{"formula": "reaction Rh(MeCp)(chd)* → Rh(MeCp)* + chd* on Rh(211) precovered with 7.9 NH per nm²", "case": "1.78 nm² cell, chd: 1,3-cyclohexadiene", "xc": "harmonic transition-state theory on RPBE//rev-vdW-DF2", "remark": "DFT didn't follow the whole path; may be too fast, as any rise to the separated fragments isn't counted; the reactant is unbound in this method, so this means little", "log₁₀ of the forward rate constant kf (s⁻¹) at 200 °C": -11.8, "log₁₀ of the forward rate constant kf (s⁻¹) at 300 °C": -7.4, "log₁₀ of the forward rate constant kf (s⁻¹) at 400 °C": -4.3}
{"formula": "reaction Ir(C2H4)2(Cp)* → Ir(C2H4)(Cp)* + C2H4* on Ir(111) precovered with 1.9 (Cp) per nm²", "case": "in-plane cell area 1.61 nm²", "xc": "harmonic transition-state theory on rev-vdW-DF2", "remark": "this method missed its lab check on clean surfaces' barriers; the layer has a lower arrangement that the search missed; the barrier may be too high, as the path starts above the reactants' lowest state; may be too fast, as any rise to the separated fragments isn't counted", "log₁₀ of the forward rate constant kf (s⁻¹) at 200 °C": -0.8, "log₁₀ of the forward rate constant kf (s⁻¹) at 300 °C": 1.6, "log₁₀ of the forward rate constant kf (s⁻¹) at 400 °C": 3.2, "log10 of the probability of reaction per impinging gas molecule at 300 °C, provided the layer does not block it": -7.4}